{"compound": "TaWMoP3", "space_group": "P-6m2", "system": "zirconium at the tantalum position (site 1 of 2), 1 of 6 replaced", "method": "rev-vdW-DF2", "remark": "doubtful: it includes the strain energy of another functional's geometry", "substitution energy [eV]": -0.74}